According to GGA-PBE, Fe-site Ni in hexagonal BaFe₂S₄ in P6₃ (substitution level 1/8) has a total spin moment ms of the cell of 2 Bohr magnetons and a maximum spin magnetic moment on a single atom of 2.693 Bohr magnetons.
At the GGA-PBE level, rhombohedral AlO₃Sc in R3c (remark: without LO-TO splitting) shows a highest phonon wavenumber at q = 0 (without LO–TO splitting) of 682 1/cm.
According to LDA, the tetragonal BaCuFTe(100) surface in P4/nmm (6.5 Å thick) has an average nearest-neighbor distance of 2.517 Å, a distance between the top and bottom atomic planes of the slab of 4.666 Å and a shortest interatomic distance of 2.483 Å.
At the SevenNet-0+D3(BJ) (machine-learned potential) level, the (110) surface of SiGeO4 in C2221 (15.0 Å film) shows a specific surface energy of 1.17 J/m^2.
At the GGA-PBE level, monoclinic B₆CoFeNi₄ in Cm shows a magnetic moment per atom of 0.05 μB per atom.
According to non-SCC DFTB (tight binding), the (110) surface of stishovite (SiO2) in P42/mnm (15.0 Å film) has a specific surface energy of 0.66 J/m^2. Experimentally, SiO2 (phase not stated) has a mean surface energy of 0.307 J/m² (silica).
According to LDA, orthorhombic Ag₂AsCd₂O₈P in Amm2 has a heat of formation of -1.38 eV/atom.
At the PBE0@PBE level, the tetragonal GeSi₃Sn₂(100) surface in I4̄m2 (6.2 Å film with H-terminated surfaces) shows a valence band maximum below the vacuum level of 5.30 eV.
At the MACE-MPA-0 (machine-learned potential) level, the hexagonal Fe₃Sn(0001) surface in P6₃/mmc (8.5 Å thick) shows a specific surface energy of 1.37 J/m^2.
At the PBE+D3(BJ) level, triclinic ordered Hf₀.₅Ti₀.₅Br₂.₅Cl₁.₅ in P1 shows a heat of formation of -1.64 eV/atom.
According to LDA, the monoclinic Al₂B₃P₅(010) surface in Cm (5.1 Å thick) has a valence band maximum below the vacuum level of 5.21 eV.
According to GGA-PBE, the CuPt-ordered Ga₀.₅Al₀.₅As(112̄0) surface (16.1 Å thick) has an electron affinity (EA) of 4.18 eV.
At the RPBE level, the (110) surface of rock-salt PbSe in Fm-3m (8.8 Å film) (remark: doubtful: it includes the strain energy of another functional's geometry) shows a specific surface energy of 0.12 J/m^2.
At the rev-vdW-DF2 level, a freestanding sheet of monoclinic ordered WSe₁.₅Te₀.₅ in C2/m (2-layer slab) shows a theoretical direct band gap of 1.288 eV.
At the GGA-PBE level, the orthorhombic PtSi(100) surface (11.2 Å thick) (remark: doubtful: it includes the strain energy of another functional's geometry) shows a specific surface energy of 1.50 J/m^2.
At the PET-OMat-S+D3(BJ) (machine-learned potential) level, Hf2N2ClBr in R3m shows a second-order elastic constant C44 of 0.85 GPa and a νH of 0.355.
At the GGA-PBE level, neutral antisite P on the As sublattice in trigonal ordered AlP₀.₅As₀.₅ in P3m1 (36 atoms per supercell, pure elements as reference) shows a formation energy of -0.33 eV.
According to GGA-PBE, a freestanding sheet of ordered ScSb₃Se₀.₅S₀.₅Te₅ (remark: doubtful: it includes the strain energy of another functional's geometry) has a ΔE_mix vs. isostructural 2D ScSb₃SeTe₅ and 2D ScSb₃STe₅ of -0.170 meV/atom.
At the GGA-PBE level, CaF2-type NiSi₂ shows a density of states within about 0.2 eV of the Fermi energy of 0.292 states/eV per atom and a ⟨vF⟩ of 6.717 10⁵ m/s.
At the r²SCAN level, Bi substituting for Ge in Mg2GeSiN4 in Pc (1 in 4) shows a total spin moment ms of the cell of 1 Bohr magnetons and a maximum spin magnetic moment on a single atom of 0.218 Bohr magnetons.
At the GGA-PBE level, hexagonal CSi in P6₃/mmc (remark: doubtful: it includes the strain energy of another functional's geometry) shows a heat of formation of 0.52 eV/atom. Experiment gives CSi (phase not stated) a formation enthalpy of -65.3 kJ/mol (298 K, marked uncertain).
At the r²SCAN level, the monoclinic N₂OTi₂(010) surface in Cc (7.7 Å thick) shows a valence band maximum below the vacuum level of 6.47 eV.
At the GFN1-xTB (tight binding) level, AlGa3BAs5 in R3m (remark: doubtful: the cell and its end members may not have kept one structure) shows a ΔE_mix vs. R3m Ga₄BAs₅ and R3m Al₄BAs₅ of -14.20 meV/atom.
According to rev-vdW-DF2, P substituting for Ge (6-fold site) in Ge3F8 in P21/c (8.33% P) has a theoretical largest Eg near the Fermi energy of 2.146 eV and a theoretical energy separation between the highest filled and lowest empty states of 0.000 eV.